compound	symmetry	system	theory	remark	result
an O vacancy near the interface of amorphous Al2O3 on amorphous In3GaZn2O8	-	4.2 Å into the amorphous Al2O3 from interface 2, at a site bonded to 3 Al	HISS	one site in one model; one charge is only metastable; not converged with the cell's size; an unsure charge correction; a lower structure may be missing; the same calculation in HSE06 missed its lab check	transition level above valence band of amorphous In3GaZn2O8 (+2/+1) 5.20 eV; transition level above valence band of amorphous In3GaZn2O8 (+2/0) 4.55 eV
clean Cu(111) + 4.6 H/nm²	-	recoil ejection of H from the surface, individual trajectory of hydrogen recoiling perpendicularly outward from the very top of the slab, initial kinetic energy 2.782 eV, 3 H–Cu bonds to the surface, 0 K, 0.66 nm² cell	r2SCAN molecular dynamics	-	force pulling the H back (at 2.41 fs) 1.71 eV/Å; force pulling the H back (at 5.31 fs) 1.91 eV/Å; force pulling the H back (at 9.61 fs) 0.84 eV/Å; force pulling the H back (at 15.12 fs) 0.36 eV/Å
one Li atom on free-standing monolayer 1T-SnS2 with one S vacancy in the upper face	-	at the transition state for passing through	r2SCAN+rVV10	-	deformation energy of the sheet 1.85 eV
CO₂ on O-precovered Mo(110) (half monolayer, threefold hollows, 2×1 periodicity)	-	non-dissociative adsorption, θ = 0.89 nm⁻²	r2SCAN+rVV10	-	net Bader charge on the adsorbate -1.16 e; work function change on adsorption 0.45 eV
CdTe	F-43m	30° Shockley partial, Burgers vector 1/6⟨112⟩, line along ⟨110⟩, glide plane (111), lowest core structure found, dipole array with cores 22 Å apart	dielectric-dependent r2SCAN hybrid on r2SCAN geometries	the same calculation in HSE06 missed its lab check	highest filled level above the bulk valence band (over both cores, with a bulk gap of 1.82 eV) 0.39 eV; lowest empty level above the bulk valence band (over both cores, with a bulk gap of 1.82 eV) 1.75 eV
a-In₂O₃	-	O atom (bonded to 4 In; 3.98 Å from the defect) (the lower in coupling of 2 such) at an O vacancy holding one H (charge +1; as H on metal; the missing O was bonded to 3 In; nearest metals In at 2.3 Å, In at 2.7 Å, In at 2.8 Å, In at 2.8 Å and In at 3.6 Å)	LAK on r2SCAN geometries	such values missed their lab check; a learned potential made the glass	quadrupole coupling C_Q of ¹⁷O -1.94 MHz
wurtzite AlN	-	carbon at an interstitial site, charge +1, spin 1/2, about Cs symmetry, nucleus: Al with 4 N at 1.85 to 1.91 Å, 1.91 Å from the atom with the most spin	PBEsol on HSE06 geometries	-	quadrupole coupling eQVzz/h of ²⁷Al 16.0 MHz; net spin on the atom (in its Voronoi cell) 0.013 electrons
pristine Ru(0001)	-	surface Ru atom (bonded to 9 Ru, and to Si and I of the adsorbate; 0.1 Å above the adsorbate-free surface's top heavy atom) beside reacted SiI4 (split into Si (on Ru) and 4 × I (on Ru)), surface concentration Γ = 0.99 nm⁻²	RPBE ΔSCF on r2SCAN+rVV10 geometries	its lab check passed, but had no case like this; other products may be lower	core-level Ru 3d5/2 binding energy (from the Fermi level, calibrated to one measured line) 279.68 eV; core-level Ru 3d5/2 binding-energy shift (relative to the substrate's own line) -0.31 eV
orthorhombic antipolar Hf₀.₅Zr₀.₅O₂ (space group No. 61, Pbca) containing germanium on 6.25% of its cation sites	-	coherent with the (001) plane of the polar phase at -2% biaxial strain, in its own most stable orientation, one SQS supercell (Hf₁₅Zr₁₅Ge₂O₆₄)	HSE06 on r2SCAN+rVV10 geometries	not checked against measurements	energy relative to the polar Pca21 film -3.0 meV per formula unit
baddeleyite (ZrO₂)	-	fluorine–hydrogen defect pair (Fᵢ–Hᵢ), charge -1, spin 1/2, about C1 symmetry, nucleus: Zr with 7 O at 2.08 to 2.27 Å, 3.24 Å from the atom with the most spin	DFT-HSE06	hardly checked against measurements for such a metal; this charge is never the stable one; much of the isotropic part may be the PAW potential's error; the isotropic part is numerically unsure by about 3 MHz; the orbital term is left out, and may be large; the isotropic part lacks core polarization	principal ⁹¹Zr hyperfine value (smallest in size) 15.2 MHz; principal ⁹¹Zr hyperfine value (middle in size) 29.4 MHz; principal ⁹¹Zr hyperfine value (largest in size) 33.1 MHz
gaseous CH2CN	-	name: cyanomethyl radical	ωB97M-V//ωB97X-D3(BJ)	-	change in the cation's energy on relaxing from the neutral's geometry -0.01 eV; change in the anion's energy on relaxing from the neutral's geometry -0.02 eV
LaNiIn	P6̄2m	relaxed using the r2SCAN functional	DFT-r2SCAN	-	product ρλ of resistivity and mean free path (constant mean free path, along a) 22.4 ×10⁻¹⁶ Ω m²; product ρλ of resistivity and mean free path (constant mean free path, along c) 10.9 ×10⁻¹⁶ Ω m²; product ρλ of resistivity and mean free path (constant mean free path, from the conductivity's mean over directions) 16.6 ×10⁻¹⁶ Ω m²
hydroxylated monoclinic HfO2(-111), with 2.3 terminal OH and 2.3 bridging OH per nm²	-	Hf atom (in C5H5Hf; bonded to 5 C, and to 3 O of the surface) of the adsorbed product of the step O-H* + (O)2Hf(C5H5)(NMe2)* → (O)3Hf(C5H5)* + HNMe2 (earlier: HfCp(NMe2)3 binds at O-H and loses NMe2 as HNMe2, then the grafted group loses NMe2 as HNMe2 to another O-H), coverage 0.76 per nm²	r2SCAN ΔSCF on r2SCAN+rVV10 geometries	its lab check passed, but had no case like this; its calibration, in a metal, may not carry over; the product may have lower forms; less sure for a transition metal in a compound	core-level Hf 4f7/2 binding energy (from the vacuum level of the adsorbate-free surface, calibrated to one measured line) 21.25 eV
P21/c monoclinic phase of HfO₂ with Ca dopants at 3.12% of cation sites and charge-neutralizing O vacancies at 1.56% of sites	-	coherent with the (111) plane of the polar phase at 0% biaxial strain, in its own most stable orientation, one SQS supercell (Hf₃₁CaO₆₃)	r2SCAN+rVV10	the monoclinic phase is strongly distorted	mean Bader charge of Ca 1.58 e; mean Bader charge of Hf 2.73 e; mean Bader charge of O -1.37 e
acac adsorbed on Si-terminated NiSi2(111)	-	acac: acetylacetonate	rev-vdW-DF2	-	net Bader charge on the adsorbate -1.07 e; work function change on adsorption (one adsorbate per 1.15 nm²) -1.09 eV; highest harmonic wavenumber of the adsorbate 3103 cm-1
wurtzite-structure ZnO containing 4.17 at.% lithium and 4.17 at.% aluminum relative to total cations	-	zero stress, one Zn₄₄Li₂Al₂O₄₈ special quasirandom structure (SQS)	DFT-PBEsol	the same calculation in r2SCAN+rVV10 missed its lab check	optical permittivity perpendicular to c 4.87; optical permittivity along c 4.94
gaseous Ga(C14H26N3)(Et)2 (C14H26N3 has SMILES CC(C)(C)NCc1ccc(CNC(C)(C)C)[n-]1)	-	from the crystal with space group P21/c, 4 formula units per primitive cell, hypothetical packing copied from the Al analogue	rev-vdW-DF2	-	dipole moment 2.45 D; mean Ga-N bond length 2.235 Å; mean Ga-C bond length 1.989 Å
Nb,N-codoped polar orthorhombic Hf₀.₅Zr₀.₅O₂ (Pca2₁) with Nb on 12.5% of cation sites and N on 6.25% of anion sites	-	stress-free, single Hf₁₄Zr₁₄Nb₄O₆₀N₄ special quasirandom structure, collective polarization reversal through the nonpolar tetragonal intermediate	DFT (LDA)	not checked against measurements; the tetragonal structure is distorted	switching barrier 60.3 meV per formula unit; energy of the reversed state relative to the start, with the dopants left in place -2.4 meV per formula unit; spontaneous polarization (half the charge switched along c) 57.6 μC/cm²
a-In-Ga-O (cation ratio In:Ga = 1:5)	-	O atom (bonded to 1 In and 2 Ga at 1.85 to 2.42 Å), undefected host, quenched structure no. 1	LAK on r2SCAN geometries	such values missed their lab check; a learned potential made the glass; the sign means little, as η is near 1	quadrupole coupling C_Q of ¹⁷O -3.23 MHz
a-In-Zn-O (cation ratio In:Zn = 5:1)	-	O atom (bonded to 3 In and 1 Zn; 3.00 Å from the defect) at interstitial H (charge -1; as H on metal; nearest metals In at 1.9 Å, In at 1.9 Å, Zn at 2.8 Å, Zn at 2.9 Å and In at 3.1 Å)	LAK on r2SCAN geometries	such values missed their lab check; a learned potential made the glass; usually not the lowest form at this charge; includes a lasting rearrangement of the glass	quadrupole coupling C_Q of ¹⁷O -1.71 MHz
180°-twisted (antiparallel) PtS₂ bilayer whose stacking slides from AbC AcB to AbC BaC	-	ε_xx = ε_yy = -2%, atomic planes listed from the bottom, A/B/C for anions and a/b/c for cations	HSE06-D3(BJ) on r2SCAN+rVV10 geometries	not checked against measurements	change in the electrostatic potential step (vacuum above minus below) -166.8 mV; switchable 2D polarization (half the magnitude of the change in the vertical dipole per area) 0.739 pC/m
a-In–Ga–Zn–O with cation ratio In:Ga:Zn = 2:1:2	-	O atom (neighbours Ga at 1.89 Å (which has 4 O), Zn at 1.97 Å (3 O), In at 2.24 Å (6 O), In at 2.50 Å (6 O); 3.17 Å from the defect) at an O vacancy (charge +1; the missing O was bonded to 2 In, 1 Ga and 1 Zn; nearest metals Zn at 1.9 Å, In at 2.2 Å, Ga at 2.4 Å, In at 2.6 Å and Zn at 3.1 Å)	LAK on r2SCAN geometries	a learned potential made the glass; it may ionize in a larger cell; this form is never the stable one in HSE06	net s spin on the atom (in its PAW sphere) 0.007 electrons; net p spin on the atom (in its PAW sphere) 0.032 electrons
wz-Al₀.₇₅Sc₀.₂₅N with a cation-site Ga concentration of 16.7%	-	(0001) growth plane, 0% biaxial strain, disorder represented by a single quasi-random Al₂₈Sc₁₂Ga₈N₄₈ supercell	DFT-PBEsol	not checked against measurements	static permittivity perpendicular to c (at fixed strain) 9.90; static permittivity along c (at fixed strain) 12.75
methylated amorphous SiO2 (a model of SiOCH), with 2.8 Si-CH3 and 1.4 OH per nm²	-	reaction O-H* + MoCl5 → O-MoCl4* + HCl at a full inhibitor layer of acetic acid (bound by AcOH + OH* → C2H3O2* + H2O; 0.7 per nm²), 1.45 nm² cell	r2SCAN+rVV10	one patch of a glass that a learned potential made; the slab may have a lower form	reacting H-Cl distance at the transition state 1.46 Å; reacting Mo-O distance at the transition state 2.01 Å; reacting O-H distance at the transition state 1.33 Å; reacting Mo-Cl distance at the transition state 2.64 Å
In₂O₃ (cubic, Ia-3) with a substitutional Ge content of 9.5×10²⁰/cm³ (3.12% of In lattice sites)	-	charge-neutral periodic doping, site bonded to 6 oxygen atoms, cell fixed to the undoped r2SCAN lattice, dopant site symmetry -3, no spin-orbit interaction	LAK on r2SCAN geometries	not checked against measurements; another form is close in energy, and other methods may prefer it	number of free electrons per dopant 1
LaMg₂Ni	Cmcm	r2SCAN-optimized geometry with lattice parameters a < c < b	r2SCAN + spin-orbit coupling	-	product ρλ of resistivity and mean free path (constant mean free path, along a) 13.2 ×10⁻¹⁶ Ω m²; product ρλ of resistivity and mean free path (constant mean free path, along b) 35.8 ×10⁻¹⁶ Ω m²; product ρλ of resistivity and mean free path (constant mean free path, along c) 22.5 ×10⁻¹⁶ Ω m²; product ρλ of resistivity and mean free path (constant mean free path, from the conductivity's mean over directions) 20.2 ×10⁻¹⁶ Ω m²
dissociation of adsorbed CH₃NCH into adsorbed CH₃N and CH on Si-terminated C49 TiSi₂(021) (lattice parameters a < c < b)	-	-	optB88-vdW//rev-vdW-DF2	the same calculation in rev-vdW-DF2 missed its lab check	activation barrier from the adsorbed reactant 0.67 eV
substrate-free 1L 2H-MoTe₂ containing an intralayer Mo interstitial	-	-	dielectric-dependent range-separated hybrid r2SCAN	the defect holds the carrier little better than the perfect sheet does; such values missed their lab check	transition level above valence band (-1/-2) 2.00 eV; transition level below conduction band (-1/-2) -0.09 eV; transition level relative to the vacuum level (-1/-2) -3.40 eV
Rh	Fm-3m	free-standing 3.04 nm thick (100) film, 16 atomic layers, 300 K, current along [011]	DFT-r2SCAN	not checked against measurements	ballistic conductance per width 70.0 G₀/nm; ballistic conductance per cross-sectional area 1.78 ×10¹⁵ S/m²; ratio to the bulk's ballistic conductance per area 0.771; ratio to the bulk's conductivity (at the same constant relaxation time) 0.624
gaseous Cu(acac)(C2H4)	-	name: (acetylacetonato)(ethylene)copper	binary-encounter-Bethe (BEB) theory on Hartree-Fock orbitals with an ωB97M-V threshold	not checked against measurements; Hartree-Fock's electronic state may differ from DFT's	peak total electron-impact ionization cross section 20.6 Å²; electron energy at the peak of the ionization cross section 93 eV
gas-phase reaction Al(iPr-amd)Cl2 → Al(iPr-amd)Cl + Cl	-	iPr-amd: N,N'-diisopropylacetamidinate	ωB97M-V//PBE0-D3(BJ) in PySCF	not checked against measurements	reaction enthalpy at 298 K 535.4 kJ/mol
NbCl₅⁺ + NbCl₅⁻ ion-pair channel in electron collisions with gas-phase [NbCl₅]2	-	-	PBE0-D3(BJ)//ωB97X-D3(BJ)	not checked against measurements	thermochemical threshold energy at 0 K 7.46 eV